DFT results

Calculations on an O atom (bonded to 2 Ga and 1 Zn; 3.03 Å from the defect) at interstitial H (charge -1; as H on metal; nearest metals Zn at 1.7 Å, Zn at 1.7 Å, In at 2.6 Å, Ga at 3.3 Å and Zn at 3.3 Å) in InGaZnO4 in the amorphous state with HSE06 on r2SCAN geometries (remark: such values missed their lab check; a learned potential made the glass; usually not the lowest form at this charge) yield a C_Q(¹⁷O) of 4.60 MHz.

Calculations on an O atom (bonded to 1 In and 2 Ga; 3.20 Å from the defect) at interstitial H (charge -1; as a hydroxyl; nearest metals In at 2.4 Å, In at 2.7 Å, In at 2.7 Å, In at 2.8 Å and In at 3.0 Å) in amorphous In-Ga-O with In:Ga = 1:2 with DFT-r2SCAN (remark: such values missed their lab check; a learned potential made the glass; it may ionize in a larger cell; metals trap two of the electrons, and in HSE06 such forms are almost never as stable as charge +1; includes a lasting rearrangement of the glass) yield a C_Q(¹⁷O) of 4.62 MHz and an EFG tensor asymmetry of 0.74.

With HSE06 on r2SCAN geometries, we obtain for an O atom (bonded to 3 In; 3.67 Å from the defect) at an O vacancy holding one H (charge +1; as H on metal; the missing O was bonded to 4 In; nearest metals In at 2.2 Å, In at 2.2 Å, In at 2.4 Å, In at 2.6 Å and In at 3.6 Å) in In2O3 in the amorphous state (remark: such values missed their lab check; a learned potential made the glass; includes a lasting rearrangement of the glass) a C_Q(¹⁷O) of 5.23 MHz.

Calculations on an O atom (bonded to 3 Ga; 3.61 Å from the defect) at interstitial H (charge -1; as a hydroxyl; nearest metals Ga at 2.4 Å, Ga at 2.5 Å, Ga at 2.5 Å, Ga at 2.6 Å and Ga at 2.9 Å) in Ga2O3 in the amorphous state with HSE06 on r2SCAN geometries (remark: such values missed their lab check; a learned potential made the glass; metals trap two of the electrons, and in HSE06 such forms are almost never as stable as charge +1) yield a C_Q(¹⁷O) of 5.38 MHz.

Calculations on an O atom (bonded to 1 Ga and 3 Zn; 3.32 Å from the defect) at an O vacancy (charge +2; the missing O was bonded to 2 Ga and 2 Zn; nearest metals Ga at 2.1 Å, Zn at 2.4 Å, Zn at 2.8 Å, Ga at 3.0 Å and Zn at 3.4 Å) in amorphous Ga-Zn-O with Ga:Zn = 1:2 with HSE06 on r2SCAN geometries (remark: such values missed their lab check; a learned potential made the glass; includes a lasting rearrangement of the glass) yield a C_Q(¹⁷O) of 2.67 MHz.

Calculations on an O atom (bonded to 4 In; 2.97 Å from the defect) at an O vacancy (charge 0; the missing O was bonded to 3 In; nearest metals In at 1.3 Å, In at 2.2 Å, In at 3.0 Å, Zn at 3.3 Å and In at 3.3 Å) in amorphous In-Ga-Zn oxide (In:Ga:Zn = 5:1:6) with DFT-r2SCAN (remark: such values missed their lab check; a learned potential made the glass; includes a lasting rearrangement of the glass) yield a C_Q(¹⁷O) of -1.64 MHz and an EFG tensor asymmetry of 0.12.

Calculations on an O atom (bonded to 4 In at 2.17 to 2.34 Å) in amorphous multicomponent oxide with In, Ga and Zn cations in a mole ratio of 3:1:2 (undefected host, quenched structure no. 4) with HSE06 on r2SCAN geometries (remark: such values missed their lab check; a learned potential made the glass) yield a C_Q(¹⁷O) of 2.36 MHz.

With HSE06 on r2SCAN geometries, we obtain for an O atom (bonded to 4 Zn; 3.08 Å from the defect) at interstitial H (charge -1; as a hydroxyl; nearest metals Zn at 2.3 Å, Zn at 2.4 Å, In at 2.7 Å, Zn at 2.7 Å and Zn at 2.8 Å) in amorphous In-Zn-O with In:Zn = 1:3 (remark: such values missed their lab check; a learned potential made the glass; it may ionize in a larger cell; metals trap two of the electrons, and in HSE06 such forms are almost never as stable as charge +1) a C_Q(¹⁷O) of 4.94 MHz.

Calculations on an O atom (bonded to 3 In and 1 Ga; 3.37 Å from the defect) at an O vacancy (charge +2; the missing O was bonded to 3 In and 1 Zn; nearest metals In at 2.4 Å, In at 2.4 Å, In at 2.5 Å, Zn at 2.5 Å and Zn at 3.2 Å) in amorphous multicomponent oxide with In, Ga and Zn cations in a mole ratio of 4:1:1 with LAK on r2SCAN geometries (remark: such values missed their lab check; a learned potential made the glass) yield a C_Q(¹⁷O) of 2.28 MHz.

Calculations on an O atom (bonded to 3 In and 1 Ga at 2.00 to 2.34 Å) in amorphous In-Ga-Zn oxide (In:Ga:Zn = 3:1:1) (defect-free, quenched sample 4) with LAK on r2SCAN geometries (remark: such values missed their lab check; a learned potential made the glass; the sign means little, as η is near 1) yield a C_Q(¹⁷O) of -1.08 MHz.

Calculations on an O atom (bonded to 3 In and 1 Zn at 1.97 to 2.20 Å) in amorphous In-Ga-Zn oxide (In:Ga:Zn = 4:2:3) (defect-free, quenched sample 1) with LAK on r2SCAN geometries (remark: such values missed their lab check; a learned potential made the glass) yield a C_Q(¹⁷O) of -1.57 MHz.

With DFT-r2SCAN, we obtain for an O atom (bonded to 3 In; to 3 In and 1 Zn without the defect; 3.19 Å from the defect) at interstitial H (charge -1; as H on metal; nearest metals In at 1.8 Å, Ga at 2.4 Å, Zn at 2.6 Å, Zn at 2.7 Å and Ga at 3.3 Å) in amorphous multicomponent oxide with In, Ga and Zn cations in a mole ratio of 1:1:4 (remark: such values missed their lab check; a learned potential made the glass; usually not the lowest form at this charge) a C_Q(¹⁷O) of -2.19 MHz and an EFG tensor asymmetry of 0.84.

Calculations on an O atom (bonded to 1 In, 1 Ga and 2 Zn; to 1 In, 1 Ga and 1 Zn without the defect; 2.59 Å from the defect) at an O vacancy holding one H (charge -1; as H on metal; the missing O was bonded to 2 Ga and 2 Zn; nearest metals Ga at 1.3 Å, Zn at 1.8 Å, Zn at 2.0 Å, Zn at 3.1 Å and Ga at 3.6 Å) in amorphous In-Ga-Zn oxide (In:Ga:Zn = 1:3:6) with HSE06 on r2SCAN geometries (remark: such values missed their lab check; a learned potential made the glass; metals trap two of the electrons, and in HSE06 such forms are almost never as stable as charge +1; includes a lasting rearrangement of the glass) yield a C_Q(¹⁷O) of -2.86 MHz.

With HSE06 on r2SCAN geometries, we obtain for an O atom (bonded to 2 In, 1 Ga and 1 Zn at 1.84 to 2.47 Å) in amorphous multicomponent oxide with In, Ga and Zn cations in a mole ratio of 2:1:1 (undefected host, quenched structure no. 1) (remark: such values missed their lab check; a learned potential made the glass) a C_Q(¹⁷O) of 4.05 MHz.

With HSE06 on r2SCAN geometries, we obtain for an O atom (bonded to 3 In and 1 Zn; 2.99 Å from the defect) at interstitial H (charge -1; as a hydroxyl; nearest metals Zn at 2.5 Å, Zn at 2.6 Å, In at 2.7 Å, In at 2.9 Å and Zn at 2.9 Å) in amorphous multicomponent oxide with In, Ga and Zn cations in a mole ratio of 2:1:3 (remark: such values missed their lab check; a learned potential made the glass; it may ionize in a larger cell; metals trap two of the electrons, and in HSE06 such forms are almost never as stable as charge +1) a C_Q(¹⁷O) of -2.64 MHz.

With LAK on r2SCAN geometries, we obtain for an O atom (bonded to 2 In and 1 Ga; to 1 In and 2 Ga without the defect; 2.96 Å from the defect) at interstitial H (charge +1; as a hydroxyl; nearest metals Ga at 2.3 Å, Ga at 2.3 Å, Ga at 2.5 Å, Ga at 2.9 Å and In at 3.2 Å) in amorphous In-Ga oxide (In:Ga = 1:1) (remark: such values missed their lab check; a learned potential made the glass) a C_Q(¹⁷O) of 3.37 MHz.

With r2SCAN with semicore states, we obtain for an O atom (bonded to 1 In and 2 Ga at 1.82 to 2.18 Å) in amorphous In-Ga-Zn oxide (In:Ga:Zn = 2:3:1) (defect-free, quenched sample 1) (remark: such values missed their lab check; a learned potential made the glass) a C_Q(¹⁷O) of 4.66 MHz.

With HSE06 on r2SCAN geometries, we obtain for an O atom (bonded to 2 In and 1 Ga; 2.74 Å from the defect) at an O vacancy (charge 0; the missing O was bonded to 3 In and 1 Ga; nearest metals In at 1.9 Å, In at 2.2 Å, In at 2.5 Å, Ga at 3.1 Å and Ga at 3.5 Å) in amorphous In-Ga-O with In:Ga = 3:1 (remark: such values missed their lab check; a learned potential made the glass; it may ionize in a larger cell; includes a lasting rearrangement of the glass) a C_Q(¹⁷O) of 5.84 MHz.

With LAK on r2SCAN geometries, we obtain for an O atom (bonded to 2 Ga and 1 Zn; 2.57 Å from the defect) at interstitial H (charge +1; as a hydroxyl; nearest metals Zn at 2.4 Å, In at 2.6 Å, In at 2.6 Å, Ga at 2.9 Å and Ga at 3.0 Å) in amorphous multicomponent oxide with In, Ga and Zn cations in a mole ratio of 1:2:1 (remark: such values missed their lab check; a learned potential made the glass) a C_Q(¹⁷O) of 4.69 MHz.

With HSE06 on r2SCAN geometries, we obtain for an O atom (bonded to 3 Ga; 3.14 Å from the defect) at an O vacancy holding one H (charge -1; as H on metal; the missing O was bonded to 3 Ga; nearest metals Ga at 2.1 Å, Ga at 2.2 Å, Ga at 2.3 Å, Ga at 3.1 Å and Ga at 3.7 Å) in amorphous In-Ga-O with In:Ga = 1:5 (remark: such values missed their lab check; a learned potential made the glass; metals trap two of the electrons, and in HSE06 such forms are almost never as stable as charge +1; includes a lasting rearrangement of the glass) a C_Q(¹⁷O) of 4.76 MHz.

Calculations on an O atom (bonded to 4 Zn at 1.95 to 2.07 Å) in amorphous Ga-Zn-O with Ga:Zn = 1:5 (undefected host, quenched structure no. 1) with LAK on r2SCAN geometries (remark: such values missed their lab check; a learned potential made the glass) yield a C_Q(¹⁷O) of -1.58 MHz.